| crystal | symmetry | functional | result |
|---|---|---|---|
| La2AgSi | Amm2 | r2SCAN | real permittivity ε′ at 633 nm -0.25; imaginary dielectric function ε_2(633 nm) 18 |
| KLiUTe3 | Cmcm | r²SCAN+rVV10 | energy separation to the next valence band of the same spin 0.04 eV |
| Sn2AgLaTe4 | #10 | r²SCAN+rVV10 | hole effective mass along b 0.24 m_0; effective hole mass 9° away from the [101] direction 0.26 m_0; effective hole mass 12° away from the [10−1] direction 0.83 m_0 |
| GaZn2Mg3 | #65 | r2SCAN | Mg–Zn nearest-neighbor distance 2.82 Å; Mg–Ga nearest-neighbor distance 2.85 Å |
| TlAg3HfTe4 | P-43m | r²SCAN+rVV10 | mean net atomic charge of Tl from Bader analysis 0.51 e; mean net atomic charge of Ag from Bader analysis 0.13 e; mean net atomic charge of Hf from Bader analysis 1.70 e; mean net atomic charge of Te from Bader analysis -0.65 e |
| NiHfP2 | #129 | r2SCAN | DOS(E_F) 0.30 per eV per atom |
| Fe2LaC3 | #63 | r2SCAN | resistivity–mean free path product along the worst axis 237 ×10⁻¹⁶ Ω m² |
| Ba2La3NpN6 | C2/m | HSE06 | computed electronic band gap 0.43 eV |
| Al2GaZnLa | #119 | r2SCAN | mean interband ε″ (800–2500 nm) 45 |
| Na2VO6P | #14 | r2SCAN | energy separation between the two highest valence bands 0.00 eV |
| ordered CaHg0.75Cd0.25 | #166 | r2SCAN | imaginary part of the interband dielectric function at 3 eV 5.2; imaginary part of the interband dielectric function at 5 eV 4.4 |
| AgMn4Ti5 | #123 | r2SCAN | Ti–Mn nearest-neighbor distance 2.52 Å; Ti–Ag nearest-neighbor distance 2.91 Å |